Computed values

Compound	Symmetry	System	Method	Remark	Result
cubic Ir	Fm-3m, #225	brittle cleavage along a (111) sheet of Pt solutes occupying Ir lattice sites, 3.91 Pt atoms/nm² (1 per 4 primitive surface cells), charge-neutral supercell, cleaved between atomic layers 2.22 Å apart	PBEsol on rescaled r²SCAN geometries	the same calculation in r2SCAN missed its lab check	relaxed ΔW_sep per Pt atom (bulk-to-surface E_seg, negative if embrittling) -0.56 eV; relative shift of the relaxed separation work from the pure-crystal value -6.6 %
Mo(110)/a-SiO2/Mo(110) stack with 1.8 extra O atoms per nm²	-	Si atom (bonded to 3 O at 1.64 to 1.70 Å and 1 N at 1.74 Å; bonded to the added N; 3.0 Å into the amorphous SiO2 from the electrode's outer plane) at N on O's site (1.5 Å outside the electrode's outer plane) in a stack	LAK ΔSCF on r²SCAN geometries	atoms' shifts narrowly missed their lab check; one small model of the interface; the stack has a lower, rebuilt form; the shift's zero is unsure by a few tenths of an eV; the frozen core made Si's shifts 12% too large in test molecules	shift in the silicon 2p core-electron binding energy from its mean between 3 and 5.5 Å from the metal in defect-free amorphous SiO2 -1.16 eV
orthorhombic HfO2	Pca2_1, #29	carbon-tantalum pair (C_O–Ta_Hf), charge 0, spin 1/2, on the O site with 3 Hf at a mean 2.10 Å, about C1 symmetry, nucleus: Hf with 6 O at 2.04 to 2.27 Å and 1 C at 2.24 Å, 2.24 Å from the atom with the most spin	HSE	hardly checked against measurements for such a metal; this charge is never the stable one; the electron may be partly the host's own; the isotropic part lacks core polarization	isotropic component of the ¹⁷⁷Hf hyperfine tensor -11.5 MHz; ¹⁷⁷Hf dipolar HFC A_dip (A∥ = A_iso + 2A_dip) 0.86 MHz
β-Ga2O3	C2/m	Hf on Ga's site next to Li on Ga's site, charge 0, spin 1/2, on the Ga site with 6 O at a mean 2.00 Å and the Ga site with 6 O at a mean 2.00 Å, about C1 symmetry, nucleus: Ga with 4 O at 1.80 to 1.88 Å, 3.3 Å from the atom with the most spin	DD-PBE0 on HSE06 geometries	-	CQ(⁶⁹Ga) 20.1 MHz; Voronoi spin population of the atom -0.002 electrons
(Mg, Sn)-codoped w-AlN with Mg on 25% and Sn on 25% of cation sites	-	stress-free, single Al24Mg12Sn12N48 special quasirandom structure, collective polarization reversal through the hexagonal-BN-like intermediate	r²SCAN+rVV10	-	saddle-point volume per cation site 22.76 Å³; lattice parameter ratio c/a of the transition-state structure 1.273; calculated Eg (at the transition state) 1.15 eV
post-reactive complex for HfI4 + Si2Cl6 → Hf(SiCl3)I3 + SiCl3I (silylation, gas phase)	-	spin multiplicity 1	PW6B95-D3(BJ)//ωB97X-D3(BJ)	not checked against measurements	enthalpy relative to the separated reactants at 298 K 59.5 kJ/mol
V_O+F near the SiO2/Si0.75Ge0.25(001) interface, with the Si0.75Ge0.25 strained to Si	-	depth in a-SiO2 = 5.6 Å, relative to interface 1	HSE	one site in one model; not checked against measurements	passivation energy referenced to molecular F2 (negative = exothermic, EF at mid-gap of Si0.75Ge0.25) -3.83 eV; passivation energy using HF, liberating 1/2 H2, negative when exothermic, with EF at gap centre of Si0.75Ge0.25 -0.93 eV
theta-Al2O3	C2/m	Ga on Al's site next to Si on Al's site, charge -1, C1 symmetry, atom: the defect's Si, with 4 O and 1 Ga as neighbours	r²SCAN	-	on-site force constant along the stiffest axis (all other atoms fixed) 38.5 eV/Å²; intermediate principal value of the onsite force-constant tensor Φii (all other atoms clamped) 25.1 eV/Å²; smallest eigenvalue of the on-site force-constant matrix with all other atoms held fixed 22.5 eV/Å²
a-InGaO (In:Ga = 2:1)	-	O atom (bonded to 2 In and 1 Ga; 3.87 Å from the defect) at interstitial H (charge +1; as a hydroxyl; nearest metals Ga at 2.4 Å, In at 2.6 Å, Ga at 2.7 Å, In at 2.7 Å and Ga at 2.8 Å)	HSE06 on r²SCAN geometries	such values missed their lab check; a learned potential made the glass	C_Q (e²qQ/h) of ¹⁷O 6.00 MHz
SiBCN (amorphous, 8 at% H, model formula Si28B24N54C8H10)	-	reaction Si-C + CH3OH → Si-OCH3 + H-C of one molecule with one Si-C bond, a single typical 1.81 Å bond between the attacked Si (bound to 2 N, 2 C) and the leaving C (bound to 2 B, 2 Si, angles to the bond 81°, 104°, 132°)	r²SCAN on r²SCAN+rVV10 geometries	the same calculation in r2SCAN+rVV10 missed its lab check on reaction energies; the glass is a bond-switching model; other bonds change too; this glass's gap and easiest reactions may be those of defects; the attacked bond doesn't fully break	reaction energy relative to the gas-phase molecule and the pristine glass (negative = exothermic) 2.40 eV
bixbyite In2O3	Ia-3, #206	tungsten-vacancy pair (W_In–V_In), charge +1, spin 1/2, on the In site with 6 O at a mean 2.18 Å and the In site with 6 O at a mean 2.19 Å, about C1 symmetry, nucleus: In with 6 O at 2.10 to 2.27 Å, 2.22 Å from the atom with the most spin	HSE	this charge is never the stable one; the sign means little, as η is near 1	CQ(¹¹⁵In) 188 MHz; electric field gradient asymmetry parameter 0.99
amorphous In-Ga-Zn oxide (In:Ga:Zn = 5:1:6)	-	O atom (of a hydroxyl; neighbours In at 2.06 Å (which has 6 O), In at 2.42 Å (5 O); H at 0.983 Å; 0.98 Å from the defect) at interstitial H (charge +1; as a hydroxyl; nearest metals Ga at 2.4 Å, In at 2.6 Å, Zn at 2.9 Å, In at 3.1 Å and In at 3.2 Å)	LAK with a full core hole on r²SCAN geometries	such values missed their lab check; a learned potential made the glass	O K-edge onset energy relative to that of the same atom in the defect-free cell 1.01 eV; O K-edge XAS centroid shift vs. the same atom in the defect-free structure 0.75 eV
α-quartz O2Si	-	aluminum-lithium pair (Al_Si–Li_i), charge -1, spin 1/2, about C1 symmetry, nucleus: O with 2 Si at 1.66 to 1.73 Å and 1 Li at 1.83 Å, 1.73 Å from the atom with the most spin	HSE	this charge is never the stable one; the sign means little, as η is near 1	nuclear quadrupole coupling constant of ¹⁷O 3.05 MHz; electric field gradient asymmetry parameter 0.96
SiHBr3 + H2 → SiH2Br2 + HBr (gas-phase protonolysis)	-	-	ωB97X-D3(BJ)	-	Si–Br interatomic distance for the bond that reacts in the first reactant 2.19 Å; Mayer bond order of the first reactant's reacting silicon–bromine bond 1.22; atomic charge of Si in the first reactant from Hirshfeld population analysis 0.28 e; reacting H–H bond distance in reactant 2 0.76 Å; H–H Mayer BO (reacting bond of reactant 2) 1.00
the reaction SiH2I2* → SiH2I* + I* on Si-terminated IrSi(011) (axes b < a < c) precovered with 5.1 F per nm²	-	1.57 nm² cell	optB88-vdW//rev-vdW-DF2	the same calculation in rev-vdW-DF2 missed its lab check on clean surfaces' barriers; the clean surface's value is doubtful	transition-state destabilization relative to the clean surface, both energies referenced to the gas (positive = less stable) 0.20 eV
a-InGaO (In:Ga = 1:5)	-	O atom (bonded to 1 In and 3 Ga at 1.85 to 2.29 Å), pristine, quenched model 8	r²SCAN with semicore states	such values missed their lab check; a learned potential made the glass; the sign means little, as η is near 1	C_Q (e²qQ/h) of ¹⁷O 3.09 MHz